{"formula": "Ga_Hf near the a-HfO2/a-InGa3Zn2O8 interface", "case": "at a depth of 1.7 Å in amorphous HfO2 from interface 1, 5-fold coordinated by O", "xc": "HSE", "remark": "one site in one model; shallow levels aren't counted", "stable charge state at the VBM of amorphous InGa3Zn2O8 [e]": 0.00, "charge state of lowest formation energy at the conduction band minimum of amorphous InGa3Zn2O8 [e]": -1}